Simulation summary

According to r²SCAN, LaPdCu4 [P-6m2] has a b* of 3.